Calculated properties

Within PBEsol, K2TiO3 (Imm2) is found to have a B_0 of 61 GPa.

Within PET-OMAD-S (machine-learned potential), orthorhombic YNiC2 (Amm2) is found to have a B_0 of 166 GPa.

Within SevenNet-0 (machine-learned potential), CaTiTeO6 (P312) is found to have a B_0 of 91 GPa.

orthorhombic Ti2VMoN2 (Imm2) was studied in PBEsol, where its B_0 equals 213 GPa.

Within PBEsol, monoclinic HgScOSe (C2/m) is found to have a B_0 of 50 GPa.

cubic Ca2AuAs (Fm-3m) was studied in PET-OMAD-S (machine-learned potential), where its B_0 equals 53 GPa.

Ge7C (Amm2) was studied in HSE06, where its B_0 equals 83 GPa.

rhombohedral CdSiCl6 (R-3) was studied in SG4, where its B_0 equals 28 GPa.

Within PBEsol, rhombohedral Sn2SiGeSe6 (R3) is found to have a B_0 of 50 GPa.

hexagonal LuInGa (P-6m2) was studied in PET-MAD-S 1.6 (machine-learned potential), where its B_0 equals 65 GPa.

Within PBEsol, cubic BSbO4 (F-43m) is found to have a B_0 of 126 GPa.

Within SevenNet-0 (machine-learned potential), rhombohedral Cu2HfBr6 (R-3) is found to have a B_0 of 7 GPa.